With DD-r2SCAN, we obtain for Mg(Cu)-V(O) in Cu₂O in Pn3̄m, no. 224 (lowest-energy structure taken separately for each charge) (remark: not checked against measurements) a minimum principal component of the elastic dipole tensor, charge state -1, Fermi level at the valence band maximum (positive for expansion) of -27.8 eV, a middle eigenvalue of the elastic dipole tensor, charge state -1, E_F at the valence band maximum (positive for lattice expansion) of -21.8 eV and a largest elastic dipole eigenvalue at charge -1, Fermi energy at the valence-band maximum (positive if the lattice expands) of -16.9 eV.